Cs2PbCl2F2 (I4/mmm, No. 139)
functional: DD-r²SCANH with spin-orbit coupling
calculated band gap: 5.15 eV

SbAs3O6 (P4332, No. 212)
functional: HSE06
calculated band gap: 5.04 eV

CsGe7P15 (R3m)
functional: r²SCAN+rVV10
calculated band gap: 1.01 eV

TlAgAl2Si2O8 (R3)
functional: r2SCAN
calculated band gap: 3.73 eV

SrB2O4 (strontium metaborate) (R-3c, No. 167)
functional: HSE06
calculated band gap: 6.75 eV

Cs3SrSiS4I (P21, No. 4)
functional: r2SCAN
calculated band gap: 3.41 eV

Li2PtAs (F-43m)
functional: r2SCAN
calculated band gap: 0.00 eV

potarite (PdHg) (P4/mmm)
functional: r2SCAN
calculated band gap: 0.00 eV

In3Ga3TeSe5Cl6 (P-1, No. 2)
functional: HSE06
calculated band gap: 3.11 eV

cubic germanium monoselenide
functional: HSEsol
calculated band gap: 0.00 eV
expt.: GeSe (orthorhombic, Pnma): band gap 1.16 eV

C14 Laves phase DyMg2 (P63/mmc, No. 194)
functional: r2SCAN
remark: 4f levels left out
calculated band gap: 0.00 eV

Ag2GaVO2(AsO4)2 (Pna21)
functional: HSE06
calculated band gap: 3.02 eV